Calculated properties

Formula & Space group & System & Functional & Average outward movement of the atoms coordinating the defect site [Å] & Maximum host-atom displacement Δr_max [Å] \\
\hline
ordered AlP0.4Sb0.6 & R3m & neutral P vacancy (VP) (site 2 of 2), 70-atom simulation cell & r²SCAN & -0.444 & 1.858 \\